According to r2SCAN, MgC2 [P42/mnm] has a proportion of the equilibrium crystal habit covered by {001} faces of 44.2 %.
According to r²SCAN+rVV10, HfTaSi [I4/mmm] has a proportion of the equilibrium crystal habit covered by {001} faces of 17.5 %.
At the r²SCAN+rVV10 level, HfK4S4 [P42/nmc, No. 137] (face: (0 0 1)) shows a proportion of the equilibrium crystal habit covered by {001} faces of 1.1 %.
At the r2SCAN level, Zr3GeO8 [I-42m] shows a proportion of the equilibrium crystal habit covered by {001} faces of 15.5 %.